| Compound | Space group | System | Theory | Remark | E_form [eV] |
|---|---|---|---|---|---|
| NbWMo14 | P4/mmm | neutral Nb-on-Mo antisite (site 2 of 5), 32-atom cell, from the pure elements | DFT (r2SCAN) | - | -0.44 |
| Ag3MnP2O8 | P-1, triclinic | neutral V_Ag (5-fold site), 42-atom cell, from the pure elements | DFT-PBEsol | - | -0.09 |
| Ca2Ag5Zn5 | Pmmm | neutral Ca-on-Ag antisite (next to 5 Ag, 3 Ca and 4 Zn), 24-atom cell, from the pure elements | r2SCAN+rVV10 | - | 0.89 |
| Ag2RhCl6 | R-3, rhombohedral | neutral V_Rh, 36-atom cell, from the pure elements | DFT (LDA) | doubtful: it includes the strain energy of another functional's geometry | 3.09 |
| MnFe9Co2 | P4/mmm, tetragonal | neutral V_Fe (site 1 of 4), 24-atom cell, from the pure elements | DFT (r2SCAN) | - | 1.65 |
| CaPtAuAl2 | P4/nmm, tetragonal | neutral Au_Ca, 30-atom cell, from the pure elements | PET-OMat-S (machine-learned potential) | - | 2.25 |
| NbPt6Sn | P4/mmm, tetragonal | neutral V_Pt (next to 4 Nb and 8 Pt), 32-atom cell, from the pure elements | PET-OMAD-S (machine-learned potential) | - | 1.87 |
| Li4Sr3Si2N6 | C2/m, monoclinic | neutral Li_i, 45-atom cell, from the pure elements | DFT (r2SCAN) | - | 2.27 |
| InGa5N4As2 | Cm, monoclinic | neutral N_As (next to 3 Ga and 1 In), 36-atom cell, from the pure elements | mBEEF | doubtful: it includes the strain energy of another functional's geometry | -0.75 |
| Au4Ga3Sn3 | P3m1, trigonal | neutral V_Sn (site 3 of 3), 40-atom cell, from the pure elements | vdW-DF2 | doubtful: it includes the strain energy of another functional's geometry | -0.77 |
| In2Sn3S7 | P2_1/m, monoclinic | neutral V_S (site 6 of 7), 48-atom cell, from the pure elements | MACE-MPA-0 (machine-learned potential) | - | 0.86 |
| La3SnSb2 | Immm, orthorhombic | neutral O_i, 30-atom cell, from the pure elements | DFT (r2SCAN) | - | -3.39 |
| MgHf4In5 | P4/mmm, tetragonal | neutral O_i, 40-atom cell, from the pure elements | OFR2 | doubtful: it includes the strain energy of another functional's geometry | -3.73 |
| CaLa2SnN | P4/mmm, tetragonal | neutral V_La, 30-atom cell, from the pure elements | DFT (r2SCAN) | - | 1.29 |
| InGa3P2As2 | P3m1, trigonal | neutral P_As (next to 4 Ga), 32-atom cell, from the pure elements | MS-B86bl | doubtful: it includes the strain energy of another functional's geometry | -0.09 |
| Ba2Se3 | Cmc2_1, orthorhombic | neutral V_Ba, 30-atom cell, Se-rich | DFT-PBEsol | - | 0.40 |
| Ba2CuZn3Sn4 | P-4m2 | neutral He interstitial, 30-atom cell, from the pure elements | SevenNet-0 (machine-learned potential) | - | -0.40 |
| Ti4Pt4GeSi3 | I-42m, tetragonal | neutral Cu_i, 24-atom cell, from the pure elements | DFT (r2SCAN) | - | 1.64 |
| Ba2CoAgN | P4/mmm, tetragonal | neutral V_Ag, 30-atom cell, from the pure elements | MACE-MPA-0 (machine-learned potential) | - | 0.35 |
| Mg5Sc3 | I4/mmm, tetragonal | neutral V_Mg (next to 8 Mg), 32-atom cell, Mg-rich | OFR2 | doubtful: it includes the strain energy of another functional's geometry | 1.53 |
| Y3Sc4AlN8 | P2 | neutral Y vacancy (site 2 of 3), 32-atom cell, from the pure elements | DFT (r2SCAN) | - | 8.55 |
| SnGeSe4 | P-42c | neutral Ge vacancy, 24-atom cell, from the pure elements | hybrid DFT (HSE06) | - | 1.29 |
| Mo3VS5Se3 | P3m1, trigonal | neutral Se_i, 36-atom cell, from the pure elements | SevenNet-0 (machine-learned potential) | doubtful: it includes the strain energy of another functional's geometry | 2.13 |
| Ga8N7P | Cm, monoclinic | neutral V_N (site 1 of 5), 32-atom cell, from the pure elements | hybrid DFT (HSE06) | doubtful: it includes the strain energy of another functional's geometry | 3.04 |